First-principles data

DFT-r2SCAN run on Zr2N2Se (P63/mmc), at 600 K finished: frequency below which heat is carried in 100 nm grains (50%) = 117 cm-1, frequency below which heat is carried in 100 nm grains (90%) = 222 cm-1
r2SCAN+rVV10 run on SrCuScTe2Se (Cmcm) finished: highest phonon frequency = 253 cm-1, highest longitudinal phonon frequency at gamma = 253 cm-1, mean phonon frequency = 123 cm-1, Debye temperature of the mean phonon frequency = 237 K, widest phonon gap = 0 cm-1, zero point energy = 22.9 meV/atom
DFT-r2SCAN run on Ba4Sn3O10 (I4/mmm) finished: vibrational free energy (50 K) = 52 meV/atom, vibrational free energy (100 K) = 50 meV/atom, vibrational free energy (200 K) = 37 meV/atom, vibrational free energy (298 K) = 15 meV/atom, vibrational free energy (600 K) = -90 meV/atom, vibrational free energy (1000 K) = -286 meV/atom
r2SCAN + spin-orbit coupling run on GaAl3O6 (R-3), p-type conduction finished: Seebeck coefficient at 900 K (doping 1e+18 per cm³) = 869 μV/K, Seebeck coefficient at 900 K (doping 1e+19 per cm³) = 671 μV/K, Seebeck coefficient at 900 K (doping 1e+20 per cm³) = 472 μV/K, Seebeck coefficient at 900 K (doping 1e+21 per cm³) = 274 μV/K
DFT-HSE06 run on Ni15Ti4O24 (P-3m1) finished: electronic permittivity = 4.88, refractive index = 2.21, birefringence = 0.005, reflectance below the gap = 0.142, electronic polarisability = 58.4 Å³ per formula unit
DFT-r2SCAN run on IrSiTe (P21/c) finished: static dielectric constant = 22
DFT-HSE06 run on Tl2GeS3 (P-1) finished: electronic permittivity = 6.53, refractive index = 2.55, birefringence = 0.238, reflectance below the gap = 0.191, electronic polarisability = 24.5 Å³ per formula unit
DFT-r2SCAN run on Cu2ZnSiS4 (Pc) finished: rms displacement along one axis (Zn, 0 K) = 4.7 pm, rms displacement along one axis (Zn, 300 K) = 10.2 pm